{"compound": "carbon-depositing step CHC* → CH* + C* on mixed aluminum/rhodium-terminated RhAl(110)", "method": "RPBE//rev-vdW-DF2", "remark": "not checked against measurements", "ΔE_rxn (species adsorbed separately) [eV]": 1.73}
{"compound": "polar orthorhombic (Pca21) HfO2", "system": "(111) film at -2% biaxial strain, uniform polarization reversal with the polar and spacer layers swapping roles", "method": "PBEsol", "remark": "not checked against measurements", "ferroelectric switching energy barrier [meV per formula unit]": 64.1, "switched charge density along c divided by two (P_s) [μC cm⁻²]": 58.3}
{"compound": "adlayer of atomic I on Si-terminated PtSi(011) (axes b < a < c)", "system": "lateral cell area: 1.58 nm²", "method": "r2SCAN+rVV10//rev-vdW-DF2", "remark": "not checked against measurements", "ΔE_f per adsorbate at 7.6 nm^-2 vs. I2(g), mean [eV]": -1.37, "ΔE_f per adsorbate at 10.1 nm^-2 vs. I2(g), mean [eV]": -0.85}
{"compound": "the reaction NiCp2* → Ni(Cp)* + (Cp)* on Ni-terminated δ-Ni2Si(100) (axes b < a < c) precovered with 6.4 CH3 per nm²", "system": "1.57 nm² cell", "method": "RPBE//rev-vdW-DF2", "remark": "a lower path may have been missed; DFT didn't follow the whole path; the reactant is unbound in this method, so this means little", "activation energy from the adsorbed reactant [eV]": 1.96}
{"compound": "*SiH2Cl2 → *SiH2Cl + *Cl on CoSi2(111) (Si-terminated)", "method": "optB88-vdW//rev-vdW-DF2", "remark": "the same calculation in rev-vdW-DF2 missed its lab check", "activation energy from the adsorbed reactant [eV]": 0.88, "energy of the activated complex relative to the reactant in the gas phase [eV]": 0.43}
{"compound": "amorphous In-Ga-Zn oxide (In:Ga:Zn = 2:1:1)", "system": "Ga atom (bonded to 5 O; 2.85 Å from the defect) at an O vacancy (charge +2; the missing O was bonded to 2 In and 2 Zn; nearest metals Zn at 2.2 Å, Zn at 2.4 Å, In at 2.5 Å, In at 2.7 Å and Ga at 2.9 Å)", "method": "r2SCAN", "remark": "not checked against measurements; a learned potential made the glass; includes a lasting rearrangement of the glass; without the cell's charged background, about 0.2 eV higher per unit of positive charge; with the core hole its sign may differ", "Ga 1s binding energy shift in the initial-state approximation, relative to the Ga mean in the pristine film [eV]": -0.18, "Ga 1s binding energy shift in the initial-state approximation, relative to the same atom without the defect [eV]": 0.09}
{"compound": "bcc W(110) / 3 atomic planes of Ta-terminated rock-salt TaN(111) / fcc Cu(111) junction", "system": "layers given from bottom to top, coincidence supercell of 10:9:12 surface cells, strain ≤ 4.1%, close-packed directions rotated by 0° then 29° from one crystal to the next", "method": "PBEsol + Landauer transport", "remark": "the same calculation in r2SCAN missed its lab check on sharp joins of pure metals; an idealized interface", "resistance-area product [fΩ m²]": 2.57, "average electron reflection coefficient, incident from the bottom W [%]": 69.4, "⟨R⟩ for electrons impinging from the top Cu lead [%]": 74.7, "areal Landauer conductance [×10¹⁵ S/m²]": 0.2806}
{"compound": "polar orthorhombic ZrO2 (space group 29) with cation-site Y at 6.25% and compensating O vacancies on 1.56% of the O sublattice", "system": "(111) epitaxial film, -1% biaxial strain, alloy modeled by one Zr30Y2O63 SQS", "method": "LDA", "remark": "not checked against measurements", "average clamped static dielectric constant": 24.4, "ε_⊥ (static, normal to the film plane, fixed strain)": 24.5, "average high-frequency dielectric constant ε_∞": 5.40, "static dielectric constant along the long a axis at fixed strain": 20.5, "ε_b at fixed strain (static)": 25.5, "ε_33^S (static, polar axis c)": 27.3}
{"compound": "isolated neutral Sn–Tl diatomic system", "system": "lowest electronic state found, classical scattering, repulsive part of the potential, vs. center-of-mass energy", "method": "scalar-relativistic Hartree-Fock", "remark": "not checked against measurements", "momentum-transfer cross section at 100 eV [Å²]": 5.95, "momentum-transfer cross section at 300 eV [Å²]": 3.94, "momentum-transfer cross section at 1000 eV [Å²]": 2.28, "momentum-transfer cross section at 3000 eV [Å²]": 1.27}
{"compound": "2×1 reconstruction of the clean Si(001) surface", "system": "neutral Sn atom on Si's site, lateral cell area of 2.36 nm²", "method": "r2SCAN+rVV10", "remark": "this method missed its lab check", "layer-9-to-top-layer segregation energy, negative values favour segregation [eV]": -0.99, "E_seg(9→2), negative = favourable [eV]": -0.30, "energy of the atom in the third layer between the dimer rows relative to the ninth layer [eV]": -0.34, "layer-9-to-layer-3 segregation energy, beneath-dimer-row position, negative values favour segregation [eV]": -0.13, "E_seg, 9th → 4th layer, between dimer rows (negative if favorable) [eV]": -0.26, "ΔE_seg (L9 → L4, sub-dimer-row site), <0 favourable [eV]": 0.13}
{"compound": "acid-hydrolytic rupture of the Si–N linkage of Si(NH2)(OH)2-N(SiH3)2 (a molecular model of silicon nitride) by H3O⁺ in aqueous media", "system": "with 3 extra explicit water molecules and 1 M etchant, via an associative route", "method": "ωB97M-V/C-PCM//B3LYP-D4", "remark": "this method missed its lab check; ωB97M-V's Si-N barriers are far below those from measured etch rates", "Gibbs energy of activation at 25 °C taken as the largest increase from the reactants or any preceding minimum [kJ/mol]": 43.1, "decadic logarithm of the Eyring–Polanyi rate per bond in s⁻¹ at 25 °C with etchant at 1 mol dm⁻³": 5.2}
{"compound": "Cl in place of an interfacial Ru atom in the RuAl(110)/Ti(0001) coincidence cell", "system": "interfacial solute density of one atom per 1.26 nm², 10:18 surface cells in coincidence at 5.3°, titanium layer strained by -2.2% and -4.2%", "method": "r2SCAN", "remark": "not checked against measurements; an idealized interface, with no sites tried inside the Ti; a lower structure may exist; a lower, rearranged form isn't counted; the conductor would break within itself first", "free-surface segregation energy from a substitutional site in bulk RuAl (negative if bound) (solute on the Ti fracture surface) [eV]": -5.78}
{"compound": "a-Al2O3 (7.2 OH/nm²)", "system": "1-hexene adsorbed, slab cell with a surface area of 1.11 nm²", "method": "r2SCAN+rVV10", "remark": "one patch of a glass that a learned potential made; the slab has a lower form", "adsorption-induced dipole moment per cell, positive if its positive end points away from the surface [e Å]": 0.07, "zero-point energy (ZPE) contribution to the adsorption energy [eV]": 0.02, "molar entropy of adsorption (harmonic) at 250 °C and 1 bar [J/(mol K)]": -166}
{"compound": "N(CH3)2* → CH3NCH2* + H* on Al/Sc-terminated Al3Sc(111)", "method": "RPBE//rev-vdW-DF2", "remark": "not checked against measurements", "ΔE_rxn (species adsorbed separately) [eV]": -0.24}
{"compound": "amorphous multicomponent oxide with In, Ga and Zn cations in a mole ratio of 10:1:1", "system": "In atom (bonded to 5 O; 3.69 Å from the defect) at interstitial H (charge +1; as a hydroxyl; nearest metals In at 2.6 Å, In at 2.6 Å, In at 3.0 Å, In at 3.1 Å and In at 3.2 Å)", "method": "HSE06 on r2SCAN geometries", "remark": "such values missed their lab check, which had only other elements; a learned potential made the glass; includes a lasting rearrangement of the glass", "¹¹⁵In NMR quadrupolar coupling parameter C_Q [MHz]": 321}
{"compound": "gas-phase dissociative electron attachment e⁻ + SiMe → Si + CH3⁻", "method": "PBE0-D3(BJ)//ωB97X-D3(BJ)", "remark": "not checked against measurements", "thermochemical threshold at 0 K [eV]": 3.04}